Calculated properties

| Crystal | Space group | Case | Method | Remark | Result |
|---|---|---|---|---|---|
| AlN | P63mc | ordered Ge-for-Al substitution (1 per 8 Al sites), wurtzite, charge-neutral Al7GeN8 supercell, space group P3m1, (10-10)[-12-10] shear, other stress components relaxed | RPBE | not checked against measurements; earlier instabilities weren't tested | theoretical strength in shear τth (first local maximum of the Cauchy stress) 16.1 GPa; engineering shear strain γ at the ideal shear strength 24.5 %; Δτ_ideal/τ_ideal(pure host) -10.6 % |
| isolated Ar⁰–Br⁰ atom pair | - | zero of energy at infinitely separated atoms, lowest electronic state obtained | scalar-relativistic CCSD(T) | not checked against measurements | interaction potential at an internuclear distance of 0.9 Å 186.4 eV; interaction potential at an internuclear distance of 1 Å 125.5 eV; interaction potential at an internuclear distance of 1.1 Å 83.59 eV; interaction potential at an internuclear distance of 1.2 Å 55.91 eV; interaction potential at an internuclear distance of 1.3 Å 37.99 eV; interaction potential at an internuclear distance of 1.4 Å 26.49 eV |
| gas-phase dissociation SnH2(vinyl)⁻ → SnH(vinyl)⁻ + H | - | - | ωB97M-V//ωB97X-D3(BJ) | not checked against measurements | D(0 K) 2.74 eV |
| gas-phase ion-pair formation e⁻ + AsEt2 → AsEt⁻ + C2H5⁺ + e⁻ | - | - | CCSD(T)//ωB97X-D3(BJ) | not checked against measurements | thermochemical reaction threshold ΔE(0 K) 9.68 eV |
| Mo(110), with half a layer of O in threefold hollows (2×1) | - | C atom (bonded to 3 H and C; one of 3 alike) of intact adsorbed tBuCOOH, coverage 0.89 per nm² | r²SCAN ΔSCF on r²SCAN+rVV10 geometries | not checked against measurements; the hole is probably overscreened in this small cell; a charge-transfer final state, so the main line may lie higher | core-level C 1s binding-energy shift (relative to C bonded to 3 H and C in gaseous tBuCOOH, after adding the adsorbate-free surface's work function) 0.03 eV; final-state (screening) part of the C 1s shift (relative to C bonded to 3 H and C in gaseous tBuCOOH, after adding the adsorbate-free surface's work function) -0.88 eV |
| wurtzite GaN with 33.3% Sb on the cation sublattice | - | stress-free, Ga32Sb16N48 SQS supercell, one configuration, monodomain | DFT (LDA) | not checked against measurements; functionals disagree widely | piezoelectric stress coefficient e33 -0.68 C/m² |
| aqueous-phase Sc–O bond scission by HF + H3O⁺ in the Sc2O3 model cluster Sc(OH)2(H2O)-OSc(OH)2(H2O) | - | microsolvated by 3 additional H2O, c(preassociated etchant) = 1 mol/L, entering ligand first adds to the metal center | B3LYP-D4/C-PCM | this method missed its lab check; the metal has fewer neighbors than in many solids, so may react far more easily than its film; the metal may hold too few waters; ωB97M-V's barriers on metals are below measured ones; forms with a further bridge, which can be much lower, were left out | Gibbs free energy increase at 25 °C between the two points that define the ωB97M-V barrier 49.5 kJ mol⁻¹ |
| CH3NH(ads) on the mixed Si–Ti termination of C54-TiSi2(131) (unit cell edges a < b < c) | - | - | optB88-vdW//rev-vdW-DF2 | the same calculation in rev-vdW-DF2 missed its lab check | formation energy relative to CH4(g), NH3(g) and H2(g) -0.31 eV |
| ZnCl2(ads) on clean Cu(111) | - | coverage 1.14 per nm², reacted: split into ZnCl (on Cu) and Cl (on Cu), 1 Zn-Cl bond opened | rev-vdW-DF2 | the same calculation in r2SCAN+rVV10 missed its lab check; other products may be lower | reaction energy for chemisorption from the gas, with reaction at the surface (negative = exothermic) -1.56 eV |
| Pca2₁ HfO2 with Zr on 75% of cation sites, the dopants filling neighbouring cation planes one after another along a | - | no applied stress, Zr24Hf8O64 supercell, polarization reversed uniformly by way of the tetragonal phase | r²SCAN+rVV10 | not checked against measurements | activation barrier for ferroelectric switching 51.5 meV per formula unit; energy of the switched state relative to the initial state, with the dopant sites unchanged 0.0 meV per formula unit; spontaneous polarization Ps (half the switched charge along c) 53.8 μC/cm2 |
| 2×1-reconstructed Si(001) with rebonded SB steps, otherwise H-terminated | - | reaction AsH3(g) → AsH2* + H* (dissociative adsorption) at two neighbouring rebonded atoms at a step's foot (bare Ge and bare Ge), periodic surface cell, 4.73 nm² | transition-state theory on HSE06-D3(BJ)//r²SCAN+rVV10 | r2SCAN+rVV10 missed its lab check on barriers | lg(k/s⁻¹), adsorbed state → TS, at 400 °C 11.5; lg(k/s⁻¹), adsorbed state → TS, at 600 °C 11.6; lg(k/s⁻¹), adsorbed state → TS, at 800 °C 11.7; lg(k/s⁻¹), adsorbed state → TS, at 1000 °C 11.7 |
| Si(111), with one H on each top Si atom | - | etch step (*Si)GeHF2 + HF(g) + H2O(g) → *SiH + GeHF3(g) + H2O(g) (HF breaking the last Ge-Si back bond, with H2O as the proton's relay), 1.15 nm² cell | HSE06-D3(BJ)//r²SCAN+rVV10 with a ωB97M-V cluster correction | not checked against measurements | energy change on co-adsorbing the two unreacted molecules (negative means bound) -0.84 eV; ΔE_rxn with reactants and products at infinite separation -0.05 eV; relative energy of the adsorbed product state (separated reactants = 0) -0.45 eV; energy to remove the two co-adsorbed product molecules to the gas phase 0.40 eV |
| V_O near the interface of m-HfO2 (001) over amorphous SiO2 | - | d = 1.7 Å from interface 2 into the monoclinic HfO2 layer, site with 3 Hf nearest neighbours | hybrid DFT (HSE06) | one site in one model; this method missed its lab check; includes rebonding | configuration-coordinate difference ΔQ between the 0 and -2 charge states 11.8 amu^½ Å |
| a-Al2O3 (F coverage: 7.2 nm⁻²) | - | reaction F* + RuO4 → RuO4F* (bound by one of its O in the place of that F), simulation cell cross-section 1.11 nm² | r²SCAN+rVV10 | this method missed its lab check on barriers; one patch of a glass that a learned potential made; the slab has a lower form | transition-state energy relative to the adsorbed state 1.01 eV; ETS − E(separated reactants) 0.07 eV |
| a-In–Ga–Zn–O with cation ratio In:Ga:Zn = 1:1:2 | - | O atom (neighbours Ga at 1.82 Å (which has 4 O), Zn at 1.89 Å (3 O), In at 2.11 Å (6 O)), quenched sample no. 4, free of defects | r²SCAN ΔSCF | not checked against measurements; a learned potential made the glass | O 1s chemical shift in binding energy, referenced to the average of all O sites in the defect-free film -0.18 eV |
| Ge | - | Si_Ge-H_i complex, at the measured lattice, charge -1, atom: Ge with 1 Si at 2.39 Å and 3 Ge at 2.44 to 2.45 Å, 2.4 Å from the defect | DFT (r2SCAN) | - | Ge Bader charge q (ground state) -0.11 e; shift in the QTAIM atomic charge of Ge from its value in the defect-free crystal -0.11 e |